Compound	Symmetry	System	Method	Remark	Electron affinity (EA) [eV]	expt.
trigonal Cd2MgO4Zn(11-20)	P3m1	d_slab = 5.1 Å	DFT-LDA	-	4.52	-
NaCl-type BaS(110)	-	d_slab = 6.8 Å	r2SCAN meta-GGA	-	2.08	BaS (cubic, Fm-3m): electron affinity = 0.84 eV (800 K)
orthorhombic perovskite F3MgNa(001)	-	d_slab = 8.0 Å	DFT-LDA	-	2.74	-
Ga2AlP2Sb	P3m1	(11-20) surface, 6.1 Å film	HSE06 hybrid DFT	-	4.70	-
ramsdellite MnO2(001)	-	d_slab = 6.9 Å	DFT (PBE)	not the ground state	6.08	MnO2 (β, P42/mnm): electron affinity = 5.29 eV (pyrolytic, high vacuum after heat treatment)
tetragonal S2Si	P4_2/nmc	two-dimensional crystal, 4L	DFT-LDA	-	4.34	-
monoclinic AlInN4Sc2(010)	C2/m	d_slab = 7.9 Å	DFT (PBE)	-	3.37	-
diamond cubic Sn(001)	-	H-capped slab of thickness 10.0 Å	PBEsol+D3(BJ)	-	4.47	-
Sc2SeTe2	R-3m	sheet, 1 layer	optB88-vdW	-	5.05	-
InN(11-20)	-	d_slab = 8.8 Å	DFT (PBE)	-	4.90	InN (P63mc): electron affinity = 5.8 eV (approximate)
monoclinic AgBP2S6	C2	two-dimensional crystal, 1L	PW91	-	4.37	-
orthorhombic CsPbBr3	Pnma	(010) surface, 9.1 Å film	r2SCAN meta-GGA	-	2.52	-